We ran r2SCAN+U on V₂Ti₃O₉ (C2/c, #15) and found that its net magnetization is 0.00 μB per atom. When RuTaS₄ (Pmn2₁, #31) is calculated with r2SCAN+rVV10, the net magnetization is 0.00 μB per atom. When Mg₂MnP₂O₈ (P2₁/c, #14) is calculated with r2SCAN+U, the net magnetization is 0.00 μB per atom. We ran r2SCAN+rVV10 on La4RuN (C2/m) and found that its net magnetization is 0.14 μB per atom. We ran r²SCAN on AgCa₅O₆ (C2/m, #12) and found that its net magnetization is 0.00 μB per atom. We ran r2SCAN+rVV10 on UIn₂I₄Cl₂ (C2/m, #12) and found that its net magnetization is 0.22 μB per atom. When VSrI₄ (C2/m, #12) is calculated with r2SCAN+U+rVV10, the net magnetization is 0.50 μB per atom. We ran r2SCAN+rVV10 on C12H12Eu2O16 (P-1) and found that its net magnetization is 0.14 μB per atom. When Sc3Te4 (C2/m) is calculated with r2SCAN+rVV10, the net magnetization is 0.00 μB per atom. When Co₅NiS₈ (F4̄3m, #216) is calculated with r²SCAN, the net magnetization is 0.07 μB per atom. When VSiO(PO4)2 (P4/ncc) is calculated with r2SCAN+U, the net magnetization is 0.00 μB per atom. When CrCu₂Ba₂F₁₂ (P1̄, #2) is calculated with r2SCAN+U, the net magnetization is 0.00 μB per atom. We ran r2SCAN+rVV10 on CrPSe3 (P21/m) and found that its net magnetization is 0.60 μB per atom. We ran r2SCAN+rVV10 on MnBaC (P4/nmm, #129) and found that its net magnetization is 0.00 μB per atom. When CrBaS₂ (P4/nmm, #129) is calculated with r²SCAN, the net magnetization is 0.00 μB per atom. When In₂Cu₂O₅ (Pna2₁, #33) is calculated with r²SCAN, the net magnetization is 0.00 μB per atom.